r2SCAN+rVV10 predicts that Y2Sc2Ga2O (I4/mmm, no. 139) has a formation energy of -1.5 eV/atom.
r2SCAN+rVV10 gives Hg7As4Br6 (Pa-3, no. 205) (no spin) a formation energy of -0.4 eV/atom.
DFT-r2SCAN predicts that MnRhBe2 (Fm-3m, no. 225) has a formation energy of -0.5 eV/atom.
DFT-r2SCAN predicts that Fe3Pt13 (Amm2) has a formation energy of -0.1 eV/atom.
r2SCAN+rVV10 predicts that SmScO3 (Pnma) has a formation energy of -3.9 eV/atom.
DFT-r2SCAN gives Ti16Si31P (C2, no. 5) a formation energy of -0.5 eV/atom.
DFT-r2SCAN predicts that Y3In5O12 (Ia-3d) has a formation energy of -2.5 eV/atom.
DFT-r2SCAN gives Nb2S (C2/m, no. 12) a formation energy of -0.8 eV/atom.
r2SCAN+rVV10 gives Ag8Hg8MnSb7Se16 (P1, no. 1) a formation energy of -0.1 eV/atom.
DFT-r2SCAN gives Sc3Zn (Pm-3m, no. 221) a formation energy of -0.1 eV/atom.
DFT-r2SCAN predicts that Mn3Ni9Ga3Al (Pm-3m, no. 221) has a formation energy of -0.4 eV/atom.
r2SCANh gives Ba16TiSn7O32 (C2/m, no. 12) a formation energy of -2.7 eV/atom.